The (110) surface of CoTi$_{4}$Zr (P4/mmm, No. 123) (6.3 Å film) was studied in r2SCAN (remark: doubtful), where its E$_{surf}$ equals 1.85 J m⁻².